Mo5RuIrAl in Pmm2, neutral Mo-on-Ru antisite, 32-atom cell, from the pure elements
functional: rev-vdW-DF2
remark: doubtful: it includes the strain energy of another functional's geometry
E_form: 0.0 eV

Ac2CoSnO6 in C2/m, neutral Co-on-Ac antisite, 30-atom cell, from the pure elements
functional: r²SCAN+rVV10
remark: not the ground state; doubtful: it includes the strain energy of another functional's geometry
E_form: 8.2 eV

InAl5N5P in Cm, #8, neutral P-on-N antisite defect (site 4 of 5), 36-site supercell, all Δμ = 0 relative to the elemental phases
functional: r2SCAN
E_form: 3.2 eV

HfPt2NiSi4 in Pm, neutral Hf-on-Ni antisite, 32-atom cell, from the pure elements
functional: LDA
remark: doubtful: it includes the strain energy of another functional's geometry
E_form: 0.3 eV